{"compound": "monoclinic TiTa5C6", "space_group": "No. 12", "method": "r2SCAN meta-GGA", "average Bader charge of Ti [e]": 1.76, "average Bader charge of Ta [e]": 2.02, "average Bader charge of C [e]": -1.98}
{"compound": "orthorhombic RbGaCl4", "space_group": "No. 62", "method": "r2SCAN+rVV10", "average Bader charge of Rb [e]": 0.90, "average Bader charge of Ga [e]": 1.66, "average Bader charge of Cl [e]": -0.64}